Compound & Case & Functional & Remark & Total cross section for ionization by electron impact at 70 eV [Å²] & Total cross section for ionization by electron impact at 100 eV [Å²] & Total cross section for ionization by electron impact at 200 eV [Å²] & Total cross section for ionization by electron impact at 500 eV [Å²] & Total cross section for ionization by electron impact at 1000 eV [Å²] \\
\hline
gaseous Zn(OSiH3) & name: (siloxo)zinc & binary-encounter-Bethe (BEB) theory on Hartree-Fock orbitals with an ωB97M-V threshold & not checked against measurements & 8.21 & 8.08 & 6.68 & 4.21 & 2.66 \\
gaseous SiMeI3 & name: triiodo(methyl)silane & binary-encounter-Bethe (BEB) theory on Hartree-Fock orbitals with an ωB97M-V threshold & not checked against measurements & 20.6 & 18.9 & 13.8 & 7.62 & 4.50 \\
gaseous Ru(allyl)Br(CO)2 & name: (allyl)bromodicarbonylruthenium & binary-encounter-Bethe (BEB) theory on Hartree-Fock orbitals with an ωB97M-V threshold & not checked against measurements; Hartree-Fock's electronic state may differ from DFT's & 20.6 & 20.3 & 16.5 & 9.87 & 6.04 \\
gaseous THF & name: tetrahydrofuran & binary-encounter-Bethe (BEB) theory on Hartree-Fock orbitals with an ωB97M-V threshold & not checked against measurements & 11.3 & 11.2 & 9.14 & 5.46 & 3.33 \\